In(acac)3 adsorbed on hydroxylated bixbyite In2O3(111), with 3.4 bridging OH per nm², adsorbed without dissociation, 0.56/nm² | r2SCAN+rVV10 (remark: not checked against measurements; partly dissociated, with a bond stretched by over 18%; a bond of the surface opens) | binding energy to the surface (negative if bound) -2.46 eV
Ni(EtCp)2 adsorbed on Al/Ni-terminated NiAl(110) precovered with 2.4 (EtCp) per nm², A = 1.64 nm² | rev-vdW-DF2 (remark: this method missed its lab check on clean surfaces; the search may have missed a lower arrangement of the layer) | ΔE$_{ads}$ (negative for stable adsorption) -0.89 eV | change in adsorption energy relative to the clean surface (positive = weaker binding) 0.14 eV
NO on CH$_3$-precovered Ru(0001) (5.9 CH$_3$/nm²), A = 1.02 nm² | RPBE//rev-vdW-DF2 (remark: the same calculation in rev-vdW-DF2 missed its lab check on clean surfaces) | ΔE$_{ads}$ (negative for stable adsorption) -2.09 eV | change in adsorption energy relative to the clean surface (positive = weaker binding) 0.09 eV
AlH(CH$_3$)$_2$ on the Al/Ir-terminated (110) surface of IrAl at an initial Cl coverage of 7.8 atoms nm⁻², A = 1.02 nm² | RPBE//rev-vdW-DF2 (remark: the same calculation in rev-vdW-DF2 missed its lab check on clean surfaces; an adsorbed state may be short-lived; it may split as it lands) | ΔE$_{ads}$ (negative for stable adsorption) -0.70 eV